Simulation summary

rSCAN predicts that HfVSi2 (space group Pmn2_1, #31) has a density of states within about 0.2 eV of the Fermi energy of 0.562 states/eV per atom.
GGA-PBE gives TaAg3 (space group Pm-3m, #221) (on the lattice of TaRu3) a density of states within about 0.2 eV of the Fermi energy of 1.555 states/eV per atom and a mean magnitude of the group velocity on the Fermi surface of 2.284 10⁵ m/s.
GGA-PBEsol predicts that MnFePtCo5 (space group Pmmm, #47) has a density of states within about 0.2 eV of the Fermi energy of 1.470 states/eV per atom, a spin polarisation of the electronic states near the Fermi level of -6.85 % and a largest atomic spin magnetic moment of 2.539 Bohr magnetons.
WC gives B2 ScRu a density of states within about 0.2 eV of the Fermi energy of 0.918 states/eV per atom and a mean magnitude of the group velocity on the Fermi surface of 5.179 10⁵ m/s.
revPBE gives AgIn2Sn2 (space group I4mm, #107) (-2.25% biaxial strain in the (001) plane) a density of states within about 0.2 eV of the Fermi energy of 0.450 states/eV per atom.
revTPSS predicts that PtPdNi2Ge4 (space group Pm) (+3% shear strain between [100] and [010]) has a density of states within about 0.2 eV of the Fermi energy of 0.347 states/eV per atom.
GGA-PBEsol predicts that B2 LuIr (remark: doubtful) has a density of states within about 0.2 eV of the Fermi energy of 0.202 states/eV per atom and a mean magnitude of the group velocity on the Fermi surface of 2.369 10⁵ m/s.
revPBE predicts that AuScZn2 (space group Fm-3m) (on the lattice of AuAgZn2) has a density of states within about 0.2 eV of the Fermi energy of 0.324 states/eV per atom and a mean magnitude of the group velocity on the Fermi surface of 6.391 10⁵ m/s.